First-principles data

With DFT-LDA, we obtain for a 2D sheet of Bi2SbGaTe6 a computed gap between the highest occupied and lowest unoccupied levels of 0.227 eV.